Formula; System; Theory; Remark; Net Si growth per cycle (100 °C) [atoms/nm²]; Net Ti growth per cycle (100 °C) [atoms/nm²]; Net Si growth per cycle (200 °C) [atoms/nm²]; Net Ti growth per cycle (200 °C) [atoms/nm²]; Net Si growth per cycle (300 °C) [atoms/nm²]; Net Ti growth per cycle (300 °C) [atoms/nm²]
thermal ALD of TiSi2 on Si-terminated C49-TiSi2(021) (axes a < c < b) from TiCl4, then SiH2I2; doses: 10 Pa for 2 s then 100 Pa for 10 s, with 5 s purges; a mean-field microkinetic model on RPBE//rev-vdW-DF2 (worse than guessing on published processes); "this model missed its lab check; no growth of TiSi2; that may be false, as this functional puts deposition too far uphill"; 0.00; 0.00; 0.00; 0.00; 0.00; 0.00